According to r2SCAN+rVV10, BaPdScSe$_{3}$ (space group P2$_{1}$/m, monoclinic) has a NN Pd–Se separation of 2.48 Å, a NN Sc–Se separation of 2.70 Å and a NN Ba–Se separation of 3.21 Å. According to DFT (r2SCAN), TaW5Mo6 (space group Immm) has a plasma energy ħω_p of 6.28 eV, an rms band velocity at the Fermi level of 7.38 ×10⁵ m/s, a product of electrical resistivity ρ and carrier mean free path λ of 9.91 ×10⁻¹⁶ Ω m², a lowest free-carrier plasma energy of 6.16 eV, a largest principal plasma frequency of 6.35 eV and a product of bulk resistivity and mean free path (ρ$_{0λ}$) along the optimal axis of 9.67 ×10⁻¹⁶ Ω m².